{"formula": "La2Y2Sb3Bi", "sg": "#139", "xc": "DFT (r2SCAN)", "ΔE_mix vs. I4/mmm La4Sb3Bi and I4/mmm Y4Sb3Bi [meV per atom]": 36.87}
{"formula": "LaY3Sb3Bi", "sg": "#71", "xc": "hybrid DFT (HSE06)", "remark": "doubtful: it includes the strain energy of another functional's geometry", "ΔE_mix vs. I4/mmm La4Sb3Bi and I4/mmm Y4Sb3Bi [meV per atom]": 22.51}
{"formula": "La3YSb3Bi", "sg": "Immm", "xc": "DFT (r2SCAN)", "ΔE_mix vs. I4/mmm La4Sb3Bi and I4/mmm Y4Sb3Bi [meV per atom]": 18.60}